Simulation summary

Crystal, Symmetry, Case, Method, Remark, Result, measured
cubic perovskite BTO, -, +2.4% equibiaxial strain in (001), PBE, -, density 5.722 g/cm³; mean distance to the nearest neighbour 2.192 Å; shortest distance from O to its first shell of neighbours 1.984 Å; longest distance from O to its first shell of neighbours 2.065 Å; strain normal to the (001) plane -1.633 %, "unstrained BaTiO3 (cubic perovskite, Pm-3m): density 6 g/cm³ (approximate)"
Ni2CoPtSi4, Pm, -, PBEsol, -, density 8.048 g/cm³; mean distance to the nearest neighbour 2.284 Å; lattice constant a 5.179 Å; lattice constant b 3.380 Å; lattice constant c 5.702 Å; β of the conventional cell 90.44 °, -
TiVSi4, F222, -, PBEsol, -, density 4.438 g/cm³; mean distance to the nearest neighbour 2.489 Å; lattice constant a 4.660 Å; lattice constant b 8.055 Å; lattice constant c 8.418 Å; mean distance from the V site to its 10 nearest neighbours 2.616 Å, -
Ag (silver), Fm-3m, -, LDA, -, density 11.18 g/cm³; mean distance to the nearest neighbour 2.829 Å; lattice constant a 4.001 Å; mean distance from the Ag site to its 12 nearest neighbours 2.829 Å, "density 10.5 g/cm³ (bulk), a = 4.09 Å (fcc, in calcined multiphase oxide composite powder, XRD Rietveld refinement)"
VN, P63/mmc, -, PBEsol, -, density 6.396 g/cm³; mean distance to the nearest neighbour 2.049 Å; lattice constant a 2.720 Å; lattice constant c 5.261 Å; mean distance from the V site to its 6 nearest neighbours 2.049 Å, "VN (cubic, Fm-3m): density 6.11 g/cm³"
Al2In2P3As, R3m, -, r2SCAN, -, density 3.968 g/cm³; mean distance to the nearest neighbour 2.442 Å; lattice constant a 4.050 Å; lattice constant c 39.89 Å; mean distance from the Al site to its 4 nearest neighbours 2.424 Å, -
1T-HfSe2, P-3m1, -, rVV10, -, density 7.227 g/cm³; mean distance to the nearest neighbour 2.706 Å; lattice constant a 3.794 Å; lattice constant c 6.201 Å; mean distance from the Hf site to its 6 nearest neighbours 2.706 Å, "density 7.46 g/cm³, a = 3.742, c = 6.16 Å"
Al4GaScN6, P3m1, -, PBE, -, density 3.703 g/cm³; mean distance to the nearest neighbour 1.926 Å; lattice constant a 3.200 Å; lattice constant c 15.51 Å; mean distance from the Sc site to its 4 nearest neighbours 2.050 Å, -
PTaO4, Cmmm, -, PBE, -, density 6.681 g/cm³; mean distance to the nearest neighbour 2.002 Å; lattice constant a 6.600 Å; lattice constant b 6.796 Å; lattice constant c 3.057 Å; mean distance from the P site to its 6 nearest neighbours 2.036 Å, -
Ru3CoTiSi10, R3m, -, PBE, -, density 5.113 g/cm³; mean distance to the nearest neighbour 2.410 Å; lattice constant a 3.733 Å; lattice constant c 55.77 Å; mean distance from the Ru site to its 8 nearest neighbours 2.471 Å, -
NbSi2 (niobium disilicide), Cmcm, -, r2SCAN, -, density 5.495 g/cm³; mean distance to the nearest neighbour 2.516 Å; lattice constant a 3.542 Å; lattice constant b 14.26 Å; lattice constant c 3.568 Å; mean distance from the Nb site to its 10 nearest neighbours 2.712 Å, "NbSi2 (hexagonal, P6222): density 5.7 g/cm³ (298 K)"
Mn2TeSe, P3m1, spins alternating (11-20) planes, PBEsol, -, density 5.127 g/cm³; mean distance to the nearest neighbour 2.526 Å, -
Ti3P2S3, P-62m, -, PBEsol, -, density 3.864 g/cm³; mean distance to the nearest neighbour 2.415 Å; lattice constant a 6.716 Å; lattice constant c 3.320 Å; mean distance from the Ti site to its 7 nearest neighbours 2.515 Å, -
Zn5Se4Te, I-4m2, -, PBEsol, -, density 5.450 g/cm³; mean distance to the nearest neighbour 2.467 Å; lattice constant a 4.056 Å; lattice constant c 28.54 Å; mean distance from the Zn site to its 4 nearest neighbours 2.481 Å, -
HoP (holmium phosphide), Fm-3m, -, PBEsol, not the ground state, density 7.630 g/cm³; mean distance to the nearest neighbour 2.773 Å; lattice constant a 5.546 Å; mean distance from the P site to its 6 nearest neighbours 2.773 Å, "density 7.304 g/cm³ (X-ray), a = 5.626 Å (NaCl type)"
Ni8GeSi7, R3, -, PBE, -, density 6.521 g/cm³; mean distance to the nearest neighbour 2.377 Å; lattice constant a 6.417 Å; lattice constant c 15.83 Å; mean distance from the Ni site to its 13 nearest neighbours 2.605 Å, -
PbGe, F-43m, -, PBE, -, density 6.946 g/cm³; mean distance to the nearest neighbour 2.790 Å; lattice constant a 6.444 Å; mean distance from the Pb site to its 4 nearest neighbours 2.790 Å, -
LaSc3O6, P3m1, -, PBEsol, -, density 5.068 g/cm³; mean distance to the nearest neighbour 2.159 Å; lattice constant a 3.526 Å; lattice constant c 11.26 Å; mean distance from the Sc site to its first shell of neighbours 2.145 Å, -
NbV2IrO8, C2/m, -, PBE, -, density 6.623 g/cm³; mean distance to the nearest neighbour 1.955 Å; lattice constant a 9.418 Å; lattice constant b 5.789 Å; lattice constant c 4.737 Å; β of the conventional cell 91.00 °, -
AlMg5, P2/m, -, PBEsol, -, density 1.928 g/cm³; mean distance to the nearest neighbour 3.019 Å; lattice constant a 5.346 Å; lattice constant b 3.184 Å; lattice constant c 15.03 Å; β of the conventional cell 90.18 °, -
Sr2OS, R-3m, -, PBEsol, -, density 4.330 g/cm³; mean distance to the nearest neighbour 2.721 Å; lattice constant a 3.906 Å; lattice constant c 19.45 Å; mean distance from the Sr site to its 6 nearest neighbours 2.782 Å, -
CdHgZnSe3, Imm2, -, LDA, -, density 6.651 g/cm³; mean distance to the nearest neighbour 2.524 Å; lattice constant a 4.149 Å; lattice constant b 4.155 Å; lattice constant c 17.82 Å; mean distance from the Se site to its 4 nearest neighbours 2.555 Å, -
NiFe2Mn, P3m1, -, PBE, doubtful, density 8.732 g/cm³; mean distance to the nearest neighbour 2.430 Å; lattice constant a 2.482 Å; lattice constant c 8.032 Å; mean distance from the Ni site to its 12 nearest neighbours 2.492 Å, -
BaPbLaPO6, F-43m, +2% biaxial strain in the (001) plane, PBEsol, -, density 7.333 g/cm³; mean distance to the nearest neighbour 2.030 Å; shortest distance from P to its first shell of neighbours 1.711 Å; longest distance from P to its first shell of neighbours 1.764 Å; strain normal to the (001) plane -1.306 %, -